Calculated properties

CoNi5 [P-6m2]
functional: DFT (r2SCAN)
occupation n_3d per Co atom: 7.7
centroid of the occupied Co 3d PDOS (E_F = 0): -3.10 eV
occupation n_3d per Ni atom: 8.8
centroid of the occupied Ni 3d PDOS (E_F = 0): -2.40 eV

GdCrSO6 [P-31c, No. 163]
functional: r²SCAN+U
occupation n_5d per Gd atom: 1.1
occupied Gd 5d band centre relative to the VBM: -4.45 eV
occupation n_4f per Gd atom: 7.1
occupied Gd 4f band centre relative to the VBM: -3.60 eV
occupation n_3d per Cr atom: 4.1
occupied Cr 3d band centre relative to the VBM: -2.02 eV

K2TeI6 (potassium hexaiodotellurate) [P2_1/c, No. 14]
functional: r²SCAN+rVV10
occupation n_3p per K atom: 6.0
occupied K 3p band centre relative to the VBM: -12.85 eV
occupation n_5s per Te atom: 2.0
occupied Te 5s band centre relative to the VBM: -11.29 eV
occupation n_5p per Te atom: 3.2
occupation n_5p per I atom: 5.4

YRhGe3 [P2/m, No. 10]
functional: DFT (r2SCAN)
occupation n_4d per Y atom: 2.0
centroid of the occupied Y 4d PDOS (E_F = 0): -2.52 eV
occupation n_4d per Rh atom: 8.4
centroid of the occupied Rh 4d PDOS (E_F = 0): -3.06 eV
occupation n_4s per Ge atom: 1.4
centroid of the occupied Ge 4s PDOS (E_F = 0): -8.95 eV

Ba2Pd4GeAs3 [P-4m2, No. 115]
functional: DFT (r2SCAN)
occupation n_4p per Ge atom: 2.8
centroid of the occupied Ge 4p PDOS (E_F = 0): -2.90 eV
occupation n_4s per As atom: 1.7
centroid of the occupied As 4s PDOS (E_F = 0): -11.08 eV
occupation n_4p per As atom: 3.9
centroid of the occupied As 4p PDOS (E_F = 0): -3.24 eV

SrEuTl2 [P4/mmm, No. 123]
functional: DFT (r2SCAN)
occupation n_5d per Eu atom: 1.5
centroid of the occupied Eu 5d PDOS (E_F = 0): -2.81 eV
occupation n_4f per Eu atom: 6.9
centroid of the occupied Eu 4f PDOS (E_F = 0): -0.42 eV
occupation n_6s per Tl atom: 1.5
centroid of the occupied Tl 6s PDOS (E_F = 0): -6.59 eV

MgZn4Sn [F-43m]
functional: DFT (r2SCAN)
occupation n_3d per Zn atom: 10
centroid of the occupied Zn 3d PDOS (E_F = 0): -7.99 eV
occupation n_5s per Sn atom: 1.9
centroid of the occupied Sn 5s PDOS (E_F = 0): -7.42 eV
occupation n_5p per Sn atom: 3.6
centroid of the occupied Sn 5p PDOS (E_F = 0): -3.90 eV

NaEuPd4 [F-43m, No. 216]
functional: DFT (r2SCAN)
occupation n_5d per Eu atom: 1.6
centroid of the occupied Eu 5d PDOS (E_F = 0): -2.47 eV
occupation n_4f per Eu atom: 6.7
centroid of the occupied Eu 4f PDOS (E_F = 0): -0.23 eV
occupation n_4d per Pd atom: 9.3
centroid of the occupied Pd 4d PDOS (E_F = 0): -2.56 eV

LaBTeO5 [Pbca]
functional: DFT (r2SCAN)
occupation n_5s per Te atom: 1.4
occupied Te 5s band centre relative to the VBM: -8.08 eV
occupation n_5p per Te atom: 1.9
occupied Te 5p band centre relative to the VBM: -4.04 eV
occupation n_2p per O atom: 4.9
occupied O 2p band centre relative to the VBM: -2.43 eV

Cs3La2ScSe6 [C2/m]
functional: r²SCAN+rVV10
occupation n_4p per Se atom: 4.9
occupied Se 4p band centre relative to the VBM: -1.24 eV

YZrNi10 [Pmmm, No. 47]
functional: DFT (r2SCAN)
occupation n_4d per Y atom: 2.3
centroid of the occupied Y 4d PDOS (E_F = 0): -2.81 eV
occupation n_4d per Zr atom: 3.0
centroid of the occupied Zr 4d PDOS (E_F = 0): -2.87 eV
occupation n_3d per Ni atom: 8.8
centroid of the occupied Ni 3d PDOS (E_F = 0): -2.09 eV

Ca2Cu3Ga4Si [P-4m2, No. 115]
functional: DFT (r2SCAN)
occupation n_3p per Si atom: 3.0
centroid of the occupied Si 3p PDOS (E_F = 0): -3.92 eV